rev-vdW-DF2//r2SCAN+rVV10 predicts that the etch step *TaOCl + *Cl → TaOCl2(g) (the Ta is an adatom, and takes Cl from the terrace) on (110) surface of tantalum carrying 0.8 Cl per nm² on the terrace (1.23 nm² cell) (remark: not checked against measurements; a higher saddle may lie on the way; the open-shell product is less sure) has an E$_a$,overall (largest rise from any state to a later one, incl. desorption) of 5.28 eV.
HSE06 gives As on Si's site near the interface of SiO2 on Si(001) (model 3) (1.6 Å into the amorphous SiO2 from interface 2, at a site bonded to 4 O) (remark: one site in one model; this method missed its lab check; includes rebonding) a mass-weighted distortion ΔQ (0/-1) of 14.8 amu^½ Å.
r2SCAN gives Sc on Ta's site in Ta4N3 in I4/mmm (vacancy-ordered rock-salt structure, the lowest of the inequivalent sites) (remark: not checked against measurements; the ideal crystal is unstable in this method) a dissolution energy of Sc with elemental bulk Sc and Ta as reference states of -2.04 eV.
PBE0-D3(BJ)/SMD//B3LYP-D4 with no outer waters predicts that [Zn(C$_6$H$_5$N$_3$)(H$_2$O)$_5$]²⁺(aq) + C$_6$H$_5$N$_3$(aq) ⇌ [Zn(C$_6$H$_5$N$_3$)$_2$(H$_2$O)$_4$]²⁺(aq) + H$_2$O (ligand, in any protonation state: benzotriazole) (remark: the same calculation in ωB97M-V/SMD missed its lab check; the method's mean absolute error on like measurements is 10.0 log units) has a binding constant expressed as log10 K at 25 °C of 1.2.